SevenNet-l3i5 (machine-learned potential) run on Cu₄In₃GaO₈ (P2/m, #10), O-site N (site 3 of 4), 1 in 16 finished: substitution energy = 3.53 eV
HSE06 run on Ba2MgMoO6 (Fm-3m), S substituting for O, 1 in 24 (remark: doubtful: it includes the strain energy of another functional's geometry) finished: substitution energy = 4.02 eV
WC run on In₃GaSe₃S, Ga-site Zn in a sheet, 1 in 4 (remark: doubtful: it includes the strain energy of another functional's geometry) finished: substitution energy = 1.02 eV
r²SCAN+rVV10 run on Cu2O3 (Fdd2), Pd substituting for Cu, 1 in 12 finished: substitution energy = 0.61 eV